{"compound": "isoferroplatinum (FePt3)", "system": "uniaxial strain ∥ [110]: +3%, transverse dimensions constant", "method": "MACE-MPA-0 (machine-learned potential)", "remark": "not the ground state; without LO-TO splitting", "highest zone-center phonon [cm⁻¹]": 175}
{"compound": "Li2Hg2PSb", "space_group": "R3m, no. 160", "system": "uniaxial strain ∥ [1-100]: -1.5%, transverse dimensions constant", "method": "PET-MAD-S 1.6 (machine-learned potential)", "remark": "without LO-TO splitting", "highest zone-center phonon [cm⁻¹]": 309}
{"compound": "VP", "space_group": "I41md", "method": "PBEsol", "remark": "without LO-TO splitting", "highest zone-center phonon [cm⁻¹]": 410}
{"compound": "Y6P3TeS2", "space_group": "C2/m, no. 12", "system": "+1.12% [100]/[010] shear strain", "method": "PBEsol", "remark": "without LO-TO splitting", "highest zone-center phonon [cm⁻¹]": 351}
{"compound": "Pb2BiSbSe5", "space_group": "Cm, no. 8", "method": "r2SCAN", "remark": "without LO-TO splitting", "highest zone-center phonon [cm⁻¹]": 198}
{"compound": "ordered Zn0.5Hg0.5Se", "space_group": "Cm, no. 8", "system": "+2% uniaxial deformation along [001]", "method": "SOGGA11", "remark": "without LO-TO splitting", "highest zone-center phonon [cm⁻¹]": 190}
{"compound": "Si4S7O", "space_group": "P1, no. 1", "method": "MACE-MPA-0 (machine-learned potential)", "remark": "without LO-TO splitting", "highest zone-center phonon [cm⁻¹]": 899}
{"compound": "FeNi5", "space_group": "Cmmm, no. 65", "method": "MACE-MPA-0 (machine-learned potential)", "remark": "without LO-TO splitting", "highest zone-center phonon [cm⁻¹]": 263}